Calculations on a neutral molybdenum vacancy defect in trigonal MoWS2Te2 in P3m1 (24 atoms per supercell) with hybrid DFT (HSE06) (remark: doubtful: the step to a band edge, which was taken from another method's bands, may not hold here) yield a computed highest occupied to lowest unoccupied eigenvalue gap of 0.000 eV.
With DFT (LDA), we obtain for an α-KHF2(100) slab (10.9-Å-thick slab) an ionization potential of 8.7 eV.
Calculations on tantalum incorporated on the hafnium sublattice in tetragonal TiZrHf2O8 in P-42m (1 out of 4) with DFT (PBEsol) yield a cell length a of 5.007 Å, a lattice parameter c of 5.048 Å, an average distance from the impurity site to the 8 nearest atoms of 2.155 Å and a relative variation of the volume per atom of -0.462 %.
Calculations on an orthorhombic Al3NiPtTi(010) slab in Amm2 (3.9-Å-thick slab) with WC yield a work function of 4.0 eV.
Calculations on CuSn4 in Ccce with WC yield a compression modulus of 61 GPa.
With DFT (PBE), we obtain for a neutral H interstitial in YSc2Al2N5 in C2/m (30-atom cell) a maximum host-atom displacement of 0.172 Å.
Calculations on monoclinic AlGaNa2O4 in Pc with DFT (PBEsol) yield a cell length a of 5.272 Å, a b-axis lattice constant of 7.109 Å and a lattice parameter c of 5.470 Å.
Calculations on TiNbGe4 in F222 with PET-OMAD-S (machine-learned potential) yield a wavenumber of the lowest-lying optical phonon at the Brillouin zone centre (negative if imaginary) of 106.7 cm⁻¹.
Calculations on the (11-20) surface of GaAlAs2 in P3m1 (6.0 Å film) with SevenNet-l3i5+D3(BJ) (machine-learned potential) yield a surface energy γ of 0.8 J m⁻².
Calculations on a 2D slab of monoclinic CuSnO2 in Cm (1 layer thick) with DFT (LDA) yield a work function of 4.8 eV.
Calculations on a rhombohedral CdGePAs(11-20) slab in R3m (4.1-Å-thick slab) with DFT (r2SCAN) yield an ionization potential of 5.6 eV.
With PET-OMat-S (machine-learned potential), we obtain for cubic ordered Cd0.75Hg0.25Te in Pm-3m (remark: doubtful: the cell and its end members may not have kept one structure) a ΔE_mix vs. Fm-3m CdTe and Fm-3m HgTe of -0.271 meV atom⁻¹.
With RPBE, we obtain for the (11-20) surface of ZnSiN2 in P3m1 (7.7 Å film) a conduction band minimum below the vacuum level of 3.8 eV.
With DFT (PBEsol), we obtain for rhombohedral ZnCoO2 in R-3m (remark: not the ground state) a density of states within about 0.4 eV of the Fermi energy of 0.603 states/eV per atom, a spin polarization P close to the Fermi level of -89.89 % and a largest on-site spin moment of 2.546 μ_B.
With MACE-MPA-0 (machine-learned potential), we obtain for a neutral oxygen vacancy defect (next to 1 Zr) in monoclinic TiZrPb2O6 in Pm (30-atom cell, chemical potentials of the pure elements) (remark: doubtful: it relaxed to a cell whose proportions differ from the given one's by over 8%) a ΔEf of 4.7 eV.
Calculations on selenium incorporated on the arsenic sublattice (next to 3 Ga and 1 In) in monoclinic Ga2In3As2Sb3 in Cm (1 out of 6) with PBE+D3(BJ) (remark: doubtful: it includes the strain energy of another functional's geometry) yield a ΔE_sub of -0.3 eV.